| formula | case | method | remark | result |
|---|---|---|---|---|
| Si<sub>0.5</sub>Ge<sub>0.5</sub>(100)-2×1 with one H saturating the dangling bond of each dimer atom | etch step (*Si)2(*SiH)Ge(OH) + H2O(g) + H2O(g) → (*Si)(*SiH)Ge(OH)2 + *SiH + H2O(g) (H2O breaking the Ge-Si back bond, with a second H2O as the proton's relay), at the Ge that starts bonded to O at 1.81, Si at 2.40, Si at 2.41 and Si at 2.46 Å, whose 2.41 Å bond breaks, 1.22 nm² cell | HSE06-D3(BJ)//r²SCAN+rVV10 | r2SCAN+rVV10 missed its lab check on barriers; one random arrangement of the alloy | energy barrier from the adsorbed reactants to the transition state 2.20 eV; E<sub>TS</sub> (relative to separated reactants) 1.30 eV; E(TS) − E(adsorbed products) 1.31 eV |
| pristine NiAl (110) facet | Si atom (bonded to H and N, and to 2 Ni of the surface) of intact adsorbed SiH3(NMe2), coverage 1.08 per nm² | PBEsol ΔSCF on r²SCAN+rVV10 geometries | not checked against measurements | core-level Si 2p3/2 binding-energy shift (relative to Si bonded to 3 H and N in gaseous SiH3(NMe2), after adding the adsorbate-free surface's work function) -1.18 eV |